Computed values

With MACE-MPA-0 (machine-learned potential), we obtain for CoAu5 [P4/mmm, #123] ((001) plane strained biaxially by +1.5%, remaining dimensions unchanged) a strain energy E_s of 6.373 meV per atom and an avg. in-plane stress (+ = tension) of 3.819 GPa.
With EAM (force field), we obtain for Ti3Fe2Pd [P4/mmm, #123] ((001) plane strained biaxially by +3%, remaining dimensions unchanged) a strain energy E_s of 21.94 meV per atom and an avg. in-plane stress (+ = tension) of 7.491 GPa.
Calculations on wurtzite-stannite Ag2HgSnSe4 (+3% axial strain along [010] at fixed cross-section) with DFT (r2SCAN) yield a strain energy E_s of 4.798 meV per atom and a uniaxial normal stress (compression negative) of 1.843 GPa.
With r²SCAN+D3(BJ), we obtain for C6H14AgN4O12 [P-1] (+1% biaxial strain in the (001) plane) a strain energy E_s of 0.234 meV per atom and an avg. in-plane stress (+ = tension) of 0.441 GPa.
Calculations on Ni3CuAl2 [P3m1] (-2.4% biaxial strain in the (11-20) plane) with MACE-MPA-0 (machine-learned potential) yield a strain energy E_s of 11.78 meV per atom and an avg. in-plane stress (+ = tension) of -6.481 GPa.
With DFT (r2SCAN), we obtain for Hg6ZnCd5Se4Te8 [Fmm2, #42] (applied [100]–[010] shear of +3.6%) a strain energy E_s of 1.216 meV per atom and a shear stress σ_s of 0.332 GPa.
Calculations on CuAl2-type iron distannide (biaxially strained by -2.4% in the (001) plane) with DFT (PBEsol) yield a strain energy E_s of 15.81 meV per atom and an avg. in-plane stress (+ = tension) of -5.986 GPa.
Calculations on TiZr2C2 [Immm, #71] ((001) plane strained biaxially by +3%, remaining dimensions unchanged) with PET-OMat-S (machine-learned potential) yield a strain energy E_s of 29.33 meV per atom and an avg. in-plane stress (+ = tension) of 10.02 GPa.
Calculations on Fe2Pd5 [C2/c] (-2.4% uniaxial strain along [010], other dimensions held) with MACE-MPA-0 (machine-learned potential) yield a strain energy E_s of 6.910 meV per atom and a uniaxial normal stress (compression negative) of -6.484 GPa.
With DFT (r2SCAN), we obtain for černýite (copper cadmium tin sulfide) (-0.5% uniaxial deformation along [100]) a strain energy E_s of 0.079 meV per atom and a uniaxial normal stress (compression negative) of -0.212 GPa.
Calculations on Fe2PtNi9 [Cmmm, #65] (+3% uniaxial deformation along [001]) with MACE-MPA-0 (machine-learned potential) yield a strain energy E_s of 5.161 meV per atom and a uniaxial normal stress (compression negative) of 5.072 GPa.
With SevenNet-l3i5 (machine-learned potential), we obtain for V2MoGe2 [P4/mbm, #127] (biaxially strained by +1% in the (110) plane) (remark: doubtful: it relaxed to a cell whose proportions differ from the given one's by over 8%) a strain energy E_s of 2.344 meV per atom and an avg. in-plane stress (+ = tension) of 2.544 GPa.
With CHGNet 0.3.0 (machine-learned potential), we obtain for HfScIr2 [P42/mmc, #131] (+2.4% uniaxial deformation along [100]) a strain energy E_s of 0.362 meV per atom and a uniaxial normal stress (compression negative) of 0.283 GPa.
Calculations on TaP (tantalum phosphide) [I41md, #109] (-2% uniaxial deformation along [001]) with DFT (PBEsol) yield a strain energy E_s of 4.722 meV per atom and a uniaxial normal stress (compression negative) of -4.558 GPa.
With r²SCAN+D3(BJ), we obtain for Zr2TiS3Se3 [R3, #146] (-1% uniaxial deformation along [11-20]) a strain energy E_s of 0.953 meV per atom and a uniaxial normal stress (compression negative) of -1.245 GPa.
Calculations on Rh2RuAl4 [R3m, #160] ((0001) plane strained biaxially by +2%, remaining dimensions unchanged) with hybrid DFT (HSE06) yield a strain energy E_s of 11.55 meV per atom and an avg. in-plane stress (+ = tension) of 6.043 GPa.
With PET-OMat-S (machine-learned potential), we obtain for LaMnPtGe2 [I-4m2, #119] (biaxially strained by -1% in the (001) plane) a strain energy E_s of 1.539 meV per atom and an avg. in-plane stress (+ = tension) of -1.276 GPa.
Calculations on Hg2Zn5S5Se2 [R3m] (+1.6% biaxial strain in the (0001) plane) with Stillinger-Weber (force field) yield a strain energy E_s of 4.533 meV per atom and an avg. in-plane stress (+ = tension) of 2.048 GPa.
Calculations on Ti5Co6Ni [Immm, #71] (applied [010]–[100] shear of +1.5%) with MACE-MPA-0 (machine-learned potential) yield a strain energy E_s of 0.668 meV per atom and a shear stress σ_s of 1.124 GPa.
Calculations on Hg2Zn3S5 [R3m] (-3% uniaxial strain along [1-100], other dimensions held) with PET-OMAD-S (machine-learned potential) yield a strain energy E_s of 5.766 meV per atom and a uniaxial normal stress (compression negative) of -2.915 GPa.
With MEAM (force field), we obtain for MnCo3 [P63/mmc] (+2% biaxial strain in the (0001) plane, other dimensions held) a strain energy E_s of 11.41 meV per atom and an avg. in-plane stress (+ = tension) of 7.776 GPa.
With PET-MAD-S 1.6 (machine-learned potential), we obtain for Cu3CS4 [I-42m] (-0.5% uniaxial strain along [001]) a strain energy E_s of 0.092 meV per atom and a uniaxial normal stress (compression negative) of -0.387 GPa.
Calculations on SrCaPd2Al4Si2 [C2, #5] (biaxially strained by -1.2% in the (100) plane) with DFT (r2SCAN) (remark: doubtful) yield a strain energy E_s of 2.743 meV per atom.
Calculations on VMo8 [I4/mmm] (+2.4% biaxial strain in the (001) plane) with DFT (r2SCAN) (remark: doubtful) yield a strain energy E_s of 27.74 meV per atom.